First-principles data

Formula; Space group; Theory; Result
YCuTe₂; P-3m1; PET-OMat-S+D3(BJ) (machine-learned potential); lowest optical-branch frequency at the BZ center (negative for an imaginary mode) 64.84 1/cm
C₅₁H₃₃Cl₃O₄S₄; P1; RS-DDH; computed E_gap 4.72 eV
AgAlFBr₃; P1; DD-r2SCANH; computed smallest valence-to-conduction band gap at the same k-point 6.258 eV
YPdSn2; P4/nmm; PET-OMat-S (machine-learned potential); heat of formation -0.70 eV atom⁻¹